Si-O bond scission in SiF₃-OAl(OH)₂(H₂O) (Al silicate cluster model) by aqueous F⁻, 3 further explicit waters, etchant at 1 mol/L, an alternative to the lowest path found, associative path / ωB97M-V/C-PCM//B3LYP-D4 (remark: this method missed its lab check; the metal has fewer neighbors than in many solids, so may react far more easily than its film; the metal may hold too few waters; forms with a further bridge, which can be much lower, were left out) / Gibbs free energy barrier at 25 °C (largest rise from the reactants or any preceding minimum) 38.6 kJ/mol
amorphous InZnO_x (In/Zn = 1/2), O atom (bonded to 4 In at 2.12 to 2.34 Å), defect-free, quenched sample 4 / HSE06 on r²SCAN geometries (remark: such values missed their lab check; a learned potential made the glass) / oxygen-17 quadrupolar coupling C_Q 2.67 MHz
In-Ga-Zn oxide (amorphous, 5:1:3 metal atomic ratio), Ga atom (bonded to 4 O; to 5 O without the defect; 3.77 Å from the defect) at two interstitial H from a split H2 (charge 0; as one H on metal and a hydroxyl; the metals nearest to either H are Zn at 1.7 Å, Zn at 2.0 Å, In at 2.5 Å, In at 2.6 Å and In at 2.6 Å) / HSE06 on r²SCAN geometries (remark: such values missed their lab check; a learned potential made the glass) / NQCC C_Q for Ga-71 -23.6 MHz
the aqueous cleavage of the Zr-O bond of Zr(OH)3-OZr(OH)3 (a cluster model of ZrO2) by H3PO4, 1 further explicit water, etchant at 1 mol/L, a path on which the metal first binds the new group / ωB97M-V/SMD//B3LYP-D4 (remark: this method missed its lab check; in ωB97M-V/SMD it lies below a neighboring minimum, so is no barrier from that side; includes the metal's uptake of water; the metal may hold too few waters; forms with a further bridge, which can be much lower, were left out) / Gibbs free energy of the first transition state (Zr-O bond formation) relative to the separated reactants at 25 °C -41.9 kJ/mol
cleavage of SiHCl₃* into SiCl₃* + H* on a CoSi₂(111) slab terminated by Si and pre-covered by 3.4 acac per nm², 1.49 nm² cell, acac: acetylacetonate / harmonic transition-state theory on RPBE//rev-vdW-DF2 (remark: the layer rearranges into a lower form than its reference; the layer has a lower arrangement that the search missed; counts from the reactant's rearranged layer; the barrier may be too low, as DFT didn't follow the whole path; a lower path may have been missed; may be too fast, as any rise to the separated fragments isn't counted; the reactant is unbound in this method, so this means little) / log10(kf/s⁻¹) at 200 °C -18.2 / log10(kf/s⁻¹) at 300 °C -12.9 / log10(kf/s⁻¹) at 400 °C -9.1
monoclinic zirconium(IV) oxide, Zr self-interstitial (Zrᵢ), net spin 0 μB at charge +4 and 1 μB at charge +3 / DD-r²SCAN (remark: an unsure charge correction; such barriers missed their lab check, and real ones can be far lower) / Marcus barrier for conduction-band electron capture by the +4 charge state 0.98 eV
MgAl2O4 spinel [Fd-3m], Re on Al's site / hybrid DFT (HSE06) / FWHM at 300 K of the luminescence from hole capture by a centre of charge 0 0.74 eV
tetragonal strontium titanium trioxide [I4/mcm], Mn on the Ti site (Mn_Ti), charge -1, spin 2, about C1 symmetry, nucleus: O with 1 Ti at 1.93 Å, 1 Mn at 1.95 Å and 4 Sr at 2.62 to 2.87 Å, 1.95 Å from the atom with the most spin / r²SCAN on HSE06 geometries (remark: some of the distortion may be the host's own) / ¹⁷O quadrupolar coupling constant CQ -2.79 MHz / spin density integrated over the atom's Voronoi cell 0.031 electrons
the reaction CH2CH(CH)O* → CHCH(CH)O* + H* on Ir(100) / harmonic transition-state theory on optB88-vdW//rev-vdW-DF2 (remark: the same calculation in rev-vdW-DF2 missed its lab check on barriers) / log10(kf/s⁻¹) at 200 °C 6.5 / log10(kf/s⁻¹) at 300 °C 7.7 / log10(kf/s⁻¹) at 400 °C 8.6 / log10 of the reverse rate constant in s⁻¹ at 300 °C, per site at unit coverages 6.5
β-Si3N4(0001) with 6.0 NH2 and 6.0 NH per nm², etch step (*N)2(*NH)Si(NH2) + HI(g) → (*N)2(*NH)SiI + NH3(g) (HI replacing NH2), 1.50 nm² cell / rev-vdW-DF2//r²SCAN+rVV10 (remark: not checked against measurements; a proton is already shared or passed in the adsorbed state) / adsorption energy before reaction (negative if bound) -1.12 eV
gas-phase dissociation Sn(OEt)4⁻ → Sn(OEt)3⁻ + OEt / ωB97M-V//ωB97X-D3(BJ) (remark: not checked against measurements; a structure keeps a stray imaginary mode) / 0 K dissociation energy 1.13 eV
amorphous InZnO_x (In/Zn = 1/1), In atom (neighbours O at 2.09, 2.14, 2.17, 2.23 and 2.46 Å; H at 1.83 Å; nearest metal Zn at 2.80 Å; 1.83 Å from the defect) at an O vacancy holding two H (charge 0; as two H on metals; the missing O was bonded to 3 In and 1 Zn; nearest metals Zn at 1.9 Å, In at 2.1 Å, In at 2.2 Å, In at 2.8 Å and In at 3.0 Å) / HSE06 ΔSCF on r²SCAN geometries (remark: not checked against measurements; a learned potential made the glass) / core-electron binding energy shift ΔCEBE of In 3d from the In mean in the defect-free film -0.20 eV
α-Al₂O₃(0001) hydroxylated to 15.3 bridging OH/nm², reaction O-H* + Ge(OMe)4 → O-Ge(OMe)3* + MeOH (first ligand exchange), 1.37 nm² cell / r²SCAN+rVV10 / difference in surface-normal dipole per cell, reacted surface without any gaseous product minus the step's starting surface (positive towards the vacuum) 0.13 e Å
gas-phase dissociative electron attachment e⁻ + Sn(dmae)2 → Sn(dmae) + dmae⁻, dmae: 2-dimethylaminoethoxo / r²SCAN-D4//ωB97X-D3(BJ) (remark: not checked against measurements) / 0 K thermochemical threshold energy 2.17 eV
Al(CH₃)₂Cl₂(a) → Al(CH₃)Cl₂(a) + CH₃(a) at the Al-terminated NiAl(100) surface / rev-vdW-DF2 (remark: this method puts whole depositions too far uphill) / reaction energy for separately adsorbed reactants and products -1.01 eV
amorphous InZnO_x (In/Zn = 2/1), O atom (bonded to 1 In and 2 Zn; 3.73 Å from the defect) at an O vacancy holding one H (charge +1; as H on metal; the missing O was bonded to 4 In; nearest metals In at 2.1 Å, In at 2.2 Å, In at 2.4 Å, In at 2.8 Å and Zn at 3.7 Å) / DFT (r2SCAN) (remark: such values missed their lab check; a learned potential made the glass; the structure isn't a minimum in HSE06) / oxygen-17 quadrupolar coupling C_Q 4.34 MHz / asymmetry parameter of the nuclear quadrupole interaction 0.30
bare Ge(100), with buckled dimers (p(2×2)), band of the antisymmetric deformation of CH3 bonded to Si (mixed with the umbrella of CH3 bonded to N; 6 modes per cell) at the reacting site after the step SiMe3(NMe2) → SiMe3* + NMe2*, 1.3 nm² cell / rev-vdW-DF2 (remark: not checked against measurements; the product may have lower forms) / surface-normal component of the infrared intensity per cell 3.8 km/mol
wurtzite aluminium nitride, Mn on the Al site (Mn_Al), charge +1, spin 3/2, about Cs symmetry, nucleus: Al with 4 N at 1.87 to 1.93 Å, 3.15 Å from the atom with the most spin, mean of 2 alike / DD-PBE0 on HSE06 geometries / ²⁷Al quadrupolar coupling constant 4.40 MHz / spin density integrated over the atom's Voronoi cell 0.009 electrons
aqueous conversion of [Zn(C7H4O3)(H2O)4] (octahedral, singlet, ligand bound by 1 carboxyl O and 1 phenolic O) to [Zn(C7H4O3)(H2O)3] (trigonal bipyramidal, singlet, ligand bound by 1 carboxyl O and 1 phenolic O), balanced by liquid water; ligand, in any protonation state: salicylate / PBE0-D3(BJ)/SMD//B3LYP-D4 with no outer waters (remark: not checked against measurements) / standard free energy change ΔG° at 25 °C -5.9 kJ/mol
amorphous SiO₂ film surface carrying 4.1 fluorine atoms per nm², ligand transfer F* + SnCl4 → Cl* + SnFCl3, which hands Cl to a top Si atom (originally bonded to 3 O and 1 F), 1.45 nm² cell / rev-vdW-DF2//r²SCAN+rVV10 (remark: not checked against measurements; one patch of a glass that a learned potential made; the surface is metastable, as it has a lower form) / adsorption energy before reaction (negative if bound) -0.49 eV / E_rxn, isolated reactants to isolated products 0.85 eV / reaction energy before product desorption, relative to the separated reactants 0.75 eV / E_des(product) 0.11 eV
Nb substituting for one Si atom in the outermost layer of the Mo/Si-terminated tetragonal MoSi₂(110) surface / rev-vdW-DF2 (remark: this method missed its lab check on pure metals) / Nb-for-Si substitution energy vs. solid niobium and silicon 0.29 eV / segregation energy ΔE_seg referenced to a like site 4.5 Å beneath the surface (negative values favour this site) -1.94 eV
one more NH adsorbate on a Rh(211) slab preloaded with 9.4 NH per nm², 1.07 nm² cell / rev-vdW-DF2 / net adsorbate charge (Bader partitioning of the electron density) -0.52 e / ΔΦ_ads 0.23 eV / highest harmonic wavenumber of the adsorbate 3197 cm^-1
Co [Fm-3m], adsorbed atomic C on the (111) surface, unreconstructed, with the B step (close-packed, with a triangular microfacet), on the vicinal (332) surface with terraces 11.3 Å wide, one C per 7.3 Å of step / RPBE on rescaled PBEsol geometries (remark: the same calculation in r2SCAN+rVV10 missed its lab check; a single point with large forces left, so relaxing it would change the energy) / step binding energy (most stable step site vs. most stable terrace site, positive if the step is favored) 0.38 eV / change in step formation energy per unit length when C moves from a terrace site to a step site -50 meV/Å / dilute-limit Boltzmann estimate of log10(best step site occupancy/best terrace site occupancy) at 25 °C 6.3 / dilute-limit Boltzmann estimate of log10(best step site occupancy/best terrace site occupancy) at 200 °C 4.0 / dilute-limit Boltzmann estimate of log10(best step site occupancy/best terrace site occupancy) at 400 °C 2.8
the reaction SiBrCH3* → CH3* + SiBr* on Si-terminated ZrSi2(021) (axes c < a < b) / harmonic transition-state theory on r²SCAN+rVV10//rev-vdW-DF2 (remark: the same calculation in rev-vdW-DF2 missed its lab check on barriers) / log10(kf/s⁻¹) at 200 °C -2.9 / log10(kf/s⁻¹) at 300 °C -0.2 / log10(kf/s⁻¹) at 400 °C 1.7 / log10 of the reverse rate constant in s⁻¹ at 300 °C, per site at unit coverages -5.4
amorphous Y2O3, one He atom, at one cell's bottleneck, in a ring of 3 Y and 3 O atoms, centred 1.92 Å from the nearest atom of the undisturbed glass, closest contact He to O 2.08 Å / rev-vdW-DF2 on r²SCAN+rVV10 geometries (remark: not checked against measurements; a learned potential made the glass; bonds of the glass change) / permeation barrier (highest point on the lowest-barrier path through the glass, relative to the free gas) 1.45 eV / percolation barrier for diffusion through the glass, measured from the deepest site 1.01 eV
vitreous InGaZnO₄, reaction Zn-O + CH3OH → Zn-OCH3 + H-O of one molecule with one Zn-O bond, lowest found in a search over such bonds / rev-vdW-DF2 on r²SCAN+rVV10 geometries (remark: the same calculation in r2SCAN+rVV10 missed its lab check on reaction energies; a learned potential made the glass; the search is unsure in glasses with a metal; the attacked bond doesn't fully break) / energy of reaction from the separated gas molecule and glass, negative when energetically favored 0.46 eV
bare NiO(100), reaction Ni* + GaCl3(g) → [1 Ga in Ni's place, with 1 Cl adsorbed]* + NiCl2(g) at a top Ni atom (originally bonded to 5 O), 1.38 nm² cell / ωB97M-V//r²SCAN+rVV10 (remark: not checked against measurements) / conversion reaction energy -0.04 eV
substitutional Ni on the Ta site 0.9 Å below the N-terminated ε-TaN(101̄1) surface / r²SCAN+rVV10 on rescaled rev-vdW-DF2 geometries (remark: the same calculation in rev-vdW-DF2 missed its lab check on pure metals; a host atom moved far off its site) / formation energy of substitutional Ni with respect to elemental solid Ta and ferromagnetic bulk Ni 2.29 eV / segregation energy ΔE_seg referenced to a like site 3.3 Å beneath the surface (negative values favour this site) -1.11 eV
a-Si₂N₂O (1.7 NH₂ nm⁻², 3.4 OH nm⁻², 3.4 NH nm⁻²), etch step (*O)2Si(OH)2 + H2O(g) + H2O(g) → (*O)Si(OH)3 + *OH + H2O(g) (H2O breaking the Si-O back bond, with a second H2O as the proton's relay; once the site has reacted with 1 H2O), at the Si that starts bonded to O at 1.61, O at 1.62, O at 1.64 and O at 1.65 Å, whose 1.65 Å bond breaks, 1.18 nm² cell / r²SCAN+rVV10 (remark: this method missed its lab check on barriers; a higher saddle may lie on the way; its edge-sharing tetrahedra may be unusually reactive; one patch of a glass that a learned potential made; one site of one small amorphous model; the reference surface relaxed to a lower form; the surface is metastable, as it has a lower form) / intrinsic activation barrier (referenced to the adsorbed reactants) 1.38 eV / barrier height relative to the separated reactants -0.11 eV / backward activation energy Ea,b (adsorbed products as reference) 1.21 eV
In-Ga-Zn oxide (amorphous, 3:2:1 metal atomic ratio), O atom (neighbours Ga at 1.82 Å (which has 4 O), Zn at 1.97 Å (5 O), In at 2.13 Å (6 O)), defect-free, quenched sample 2, 1 eV broadening, energy scale calibrated to ZnO's measured peak / r²SCAN with half a core hole (remark: not checked against measurements; a learned potential made the glass) / O K-edge absorption cross section at the 1st of 2 peaks 0.99 Mb / O K-edge XAS peak cross-section (peak 2 of 2) 1.40 Mb
one adsorbed Al atom at an A-type step (square microfacet) of Al(111) with an alternating Al–In step edge / r²SCAN+rVV10 (remark: this method missed its lab check on metal adatoms; the added element's arrangement is assumed; one such structure, met by chance) / E_ads relative to the isolated atom, incorporated or surface-restructured configuration -3.773 eV
bare hexagonal La2O3(0001), ordered monolayer of the carboxylic acid C9H18O2 (R-COOH → RCOO* + H*, R = octyl, H* on a surface anion) / optB88-vdW on rev-vdW-DF2 geometries (remark: not checked against measurements; a small difference, which magnifies errors; at one density or more, includes a rearrangement of the surface) / grafting energy per additional molecule between grafting densities of 2.99 and 3.74 nm⁻² (negative = favourable) -3.4 eV / grafting energy per additional molecule between grafting densities of 3.74 and 4.99 nm⁻² (negative = favourable) -1.5 eV